Computed values

Crystal & Symmetry & Case & Method & Remark & Result \\
\hline
LaIr3Si2 & P6/mmm & - & revTPSS & - & electronic density of states near the Fermi level (within about 0.2 eV) 0.309 states/eV per atom \\
ordered Zr$_{0.5}$Ti$_{0.5}$Se$_2$ & No. 10 & ε$_{biax}$ = +1% in the (100) plane & DFT (LDA) & doubtful & electronic density of states near the Fermi level (within about 0.2 eV) 0.219 states/eV per atom \\
Nb$_2$AlNaO$_6$ & No. 123 & at a pressure of 10 GPa & DFT (r2SCAN) & - & electronic density of states near the Fermi level (within about 0.2 eV) 0.169 states/eV per atom \\
ordered Zr$_{0.5}$Ti$_{0.5}$PdSi$_2$ & No. 6 & ε$_{biax}$ = +2% in the (100) plane & DFT (r2SCAN) & - & electronic density of states near the Fermi level (within about 0.2 eV) 0.269 states/eV per atom; total energy per atom referenced to zero strain 5.669 meV/atom; average in-plane normal stress (+ tensile, − compressive) 2.890 GPa \\
ZrCo$_2$Si$_2$ & No. 139 & -2.25% strain along the [110] axis, no transverse cell relaxation & DFT (PBEsol) & - & electronic density of states near the Fermi level (within about 0.2 eV) 0.475 states/eV per atom; total energy per atom referenced to zero strain 8.334 meV/atom; uniaxial stress (tension positive) -9.386 GPa \\
B2 ZnY & - & - & DFT (PBE) & - & electronic density of states near the Fermi level (within about 0.2 eV) 1.144 states/eV per atom; mean magnitude of the group velocity on the Fermi surface 2.999 10⁵ m/s \\
InAu$_2$ & No. 194 & - & DFT (LDA) & - & electronic density of states near the Fermi level (within about 0.2 eV) 0.249 states/eV per atom \\
NiRe$_5$ & No. 65 & at a pressure of 7.5 GPa & DFT (PBEsol) & - & electronic density of states near the Fermi level (within about 0.2 eV) 0.762 states/eV per atom \\
CaHgCl3 & R3c & - & PBE+D3(BJ) & - & electronic density of states near the Fermi level (within about 0.2 eV) 0.522 states/eV per atom \\
Zr$_2$NbO$_6$ & No. 71 & ε$_{biax}$ = -2.4% in the (001) plane & DFT (PBE) & - & electronic density of states near the Fermi level (within about 0.2 eV) 0.591 states/eV per atom; total energy per atom referenced to zero strain 15.93 meV/atom; average in-plane normal stress (+ tensile, − compressive) -10.06 GPa \\
Ge$_3$C & No. 156 & - & GFN1-xTB (tight binding) & - & electronic density of states near the Fermi level (within about 0.2 eV) 0.104 states/eV per atom \\
Ni$_3$PSn$_2$Cl & No. 160 & +1% uniaxial deformation along [11$\bar{2}$0] & DFT (PBE) & - & electronic density of states near the Fermi level (within about 0.2 eV) 0.490 states/eV per atom; total energy per atom referenced to zero strain 0.335 meV/atom; uniaxial stress (tension positive) 0.699 GPa \\
Co$_2$Fe$_3$V$_3$ & No. 115 & ε$_{biax}$ = +1% in the (001) plane, all other strains zero & DFT (LDA) & - & electronic density of states near the Fermi level (within about 0.2 eV) 1.084 states/eV per atom; spin polarization ratio near the Fermi energy -8.06 %; max. atomic spin moment m$_s$ 2.074 μB; total energy per atom referenced to zero strain 3.371 meV/atom; average in-plane normal stress (+ tensile, − compressive) 5.045 GPa \\
VBaSe$_3$ & No. 194 & AFM, alternating (0001) planes & DFT (LDA) & - & electronic density of states near the Fermi level (within about 0.2 eV) 0.906 states/eV per atom; max. atomic spin moment m$_s$ 0.645 μB \\
tetra-auricupride (CuAu) & - & - & WC & - & electronic density of states near the Fermi level (within about 0.2 eV) 0.307 states/eV per atom; mean magnitude of the group velocity on the Fermi surface 10.66 10⁵ m/s \\
A15 PtTi$_3$ & - & - & DFT (LDA) & - & electronic density of states near the Fermi level (within about 0.2 eV) 1.258 states/eV per atom \\